DFT results

A15 V3Ir (space group Pm-3n)
functional: DFT-r2SCAN
shear modulus: 134 GPa
Young's modulus: 343 GPa
Poisson ratio: 0.28
density: 10.7 g/cm³
hydrostatic bulk modulus: 257 GPa
universal anisotropy index: 0.22

Rh7Ir3 (space group C2/m)
functional: DFT-r2SCAN
colour CIELAB (L*): 92
colour CIELAB (a*): -1
colour CIELAB (b*): 2
colour CIELAB (C*): 3

GdIrCl6 (space group C2)
functional: r2SCAN+rVV10
nearest neighbours (Ir–Cl): 2.36 Å
nearest neighbours (Gd–Cl): 2.66 Å

Sc3Zr5 (space group Cmmm)
functional: DFT-r2SCAN
electrons per atom (filled shells, Sc 3d): 1.8
band centre from the Fermi level (filled shells, Sc 3d): -1.13 eV
electrons per atom (filled shells, Zr 4d): 3.2
band centre from the Fermi level (filled shells, Zr 4d): -1.23 eV

C6H8ClN3O5 (space group P-1)
functional: r2SCAN+rVV10 shifted to the HSE06 gap
refractive index at long wavelengths: 1.74
electronic permittivity: 3.03
refractive index at 589 nm: 1.79
birefringence at long wavelengths: 0.356
birefringence at 589 nm: 0.411
Abbe number: 22

Ag2Sc2NpSe6 (space group C2/m)
functional: r2SCAN+rVV10
electrons per atom (filled shells, Se 4p): 4.7
band centre from the valence band top (filled shells, Se 4p): -2.39 eV

Ta2Nb3Fe (space group Cmmm)
functional: DFT-r2SCAN
net moment: 0.00 μB per atom

TaNbW4Mo2 (space group P-4m2)
functional: DFT-r2SCAN
unscreened plasma energy of free electrons: 6.84 eV
lowest plasmon: 10.66 eV
plasmonic quality −ε1/ε2 at 633 nm: 0.18
sunlight absorbed by an opaque piece: 36 %
daylight through a 10 nm film: 20 %
width of hyperbolic range: 0.00 eV